First-principles data

DFT (PBEsol) gives a Ru vacancy in a stack of amorphous HfO2 between Ru(0001) electrodes (in the electrode's outer plane at interface 1, at a site bonded to 1 Hf + 9 Ru, 10.5×10¹³ per cm²) (remark: one site in one model; only its sign was checked against measurements) a shift of the metal/oxide barrier for electrons (positive toward higher effective work function) of -0.09 eV.